Simulation summary

Calculations on the reaction RuO4 → RuO3* + O* at a full inhibitor layer of aniline (bound by aniline → C6H6N* + ½ H2; 5.4 per nm²) on bare Cu(111) (1.48 nm² cell) with r²SCAN+rVV10 (remark: not checked against measurements; the top may be a constrained point on the way into the layer) yield a transition-state level, with the zero of energy at the separated reactants of 2.96 eV and a transition-state energy difference between the inhibited and uninhibited surfaces (inhibited − uninhibited, each at its best site) of 5.77 eV.

With PBEsol on r²SCAN geometries, we obtain for the model's 48 Pt atoms bonded to twelve Pt in the electrode in a stack of monoclinic HfO2(010) between Pt(111) electrodes (remark: atoms' shifts narrowly missed their lab check; one small model of the interface) a mean Pt 4f binding energy minus its electrode-interior mean in the initial-state picture of -0.03 eV, a lowest Pt 4f binding energy shift in the initial-state approximation, relative to the average binding energy in the electrode interior of -0.14 eV and a highest initial-state Pt 4f chemical shift referenced to the mean peak position inside the electrode of 0.08 eV.

Calculations on the elementary step CH₃CH₂CH₂C* → CH₃CH₂CHC* + H* on the Al-terminated (110) surface of γ-TiAl with harmonic transition-state theory on r²SCAN+rVV10//rev-vdW-DF2 (remark: the same calculation in rev-vdW-DF2 missed its lab check on barriers; the slab's lower magnetic state isn't used) yield a log₁₀ of the forward rate constant kf (s⁻¹) at 200 °C of 4.2, a log₁₀ of the forward rate constant kf (s⁻¹) at 300 °C of 5.7, a log₁₀ of the forward rate constant kf (s⁻¹) at 400 °C of 6.7 and a lg(k_rev/s⁻¹) at 300 °C, site-normalised, unit coverages of 4.6.

Calculations on MeCHO adsorbed on bare monoclinic WO3(001) (non-dissociative adsorption, θ = 0.92 nm⁻²) with ωB97M-V//r²SCAN+rVV10 yield an Ead (negative values indicate attraction to the surface) of -1.27 eV.